Computed values

| formula | symmetry | system | functional | result |
|---|---|---|---|---|
| Zr8Ag | I4/mmm | - | r2SCAN | DOS at E_F 1.55 per eV per atom |
| triclinic C9H9ClN4O | P-1 | - | r2SCAN+rVV10 | VB1–VB2 splitting 0.00 eV |
| tetragonal Zr2MoIr | P4/mmm | - | r2SCAN | total DOS at the Fermi energy calculated with SOC 0.68 per eV per atom |
| monoclinic Cs3Tl2NpSe6 | C2/m | 237Np Mössbauer effect | r2SCAN+rVV10 | Np IS vs. NpAl2 -3 mm/s |
| tetragonal Nb5SnGe2 | I4/mcm | - | r2SCAN | resistivity–mean free path product along the worst axis 19.3 ×10⁻¹⁶ Ω m² |
| orthorhombic Zr4Cu3Ga | Pmm2 | - | r2SCAN | mean Bader charge on zirconium atoms 1.25 e; mean Bader charge on copper atoms -1.26 e; mean Bader charge on gallium atoms -1.23 e |
| tetragonal VSbO4 | I4_1md | - | r2SCAN | average spin moment m_s per V site including the moments it induces 2 μ_B |
| Hf2Co3Ru | P63/mmc | - | r2SCAN | 5d orbital population per Hf atom (occupied states) 3.1; normalized first moment of the occupied Hf 5d projected density of states about E_F -2.79 eV; 3d orbital population per Co atom (occupied states) 7.8; normalized first moment of the occupied Co 3d projected density of states about E_F -2.57 eV; 4d orbital population per Ru atom (occupied states) 7.4; normalized first moment of the occupied Ru 4d projected density of states about E_F -2.87 eV |
| CsCrPuCl6 | C2 | - | r2SCAN+U+rVV10 | n-type DOS effective mass 21 m0; effective density of states in the conduction band at 300 K 2.4e+21 per cm³; energy difference from the first conduction band to the next with the same spin 0.10 eV; effective mass of holes 18 m0; m*_DOS,h 11 m0; 300 K effective density of valence-band states N_V 9.2e+20 per cm³ |
| NaCmI4 | P-1 | - | r2SCAN+rVV10 | mean Bader charge on sodium atoms 0.88 e; average QTAIM charge on Cm 1.81 e; mean Bader charge on iodine atoms -0.67 e |
| monoclinic Li2ScPuTe4 | P2/m | - | r2SCAN+rVV10 | mean Bader charge on lithium atoms 0.90 e; mean Bader charge on scandium atoms 1.71 e; mean Bader charge on plutonium atoms 1.57 e; mean Bader charge on tellurium atoms -1.27 e |
| rhombohedral RbIn2NpBr6 | R3 | - | r2SCAN+rVV10 shifted to the HSE06 gap | n_o(589 nm) 1.93; refractive index at 589 nm for light polarized along c 1.92 |
| triclinic ScPSe2S2 | P-1 | - | r2SCAN+rVV10 shifted to the HSE06 gap | long-wavelength refractive index 2.52; high-frequency dielectric constant 6.36; 589 nm refractive index 2.71; double refraction at long wavelengths 0.272; birefringence at 589 nm 0.366; direct optical absorption onset E_onset at 1 μm⁻¹ 2.52 eV |
| orthorhombic Ca2Zn2Sn | Cmmm | - | r2SCAN | absorption cross section per unit volume of a small sphere in water from 400 to 700 nm 26 μm²/μm³; absorption cross section per unit volume of a small sphere in water from 700 to 1350 nm 3.9 μm²/μm³ |
| La4NiGa | C2/c | - | r2SCAN | Re(ε) at 633 nm -7.9; imaginary part of the dielectric function at 633 nm 22 |
| orthorhombic Ba2AlSbTe5 | Cmc2_1 | - | r2SCAN+rVV10 | 5s orbital population per Te atom (occupied states) 1.8; occupied Te 5s band center relative to the valence band maximum -10.52 eV; 5p orbital population per Te atom (occupied states) 4.8; occupied Te 5p band center relative to the valence band maximum -1.93 eV |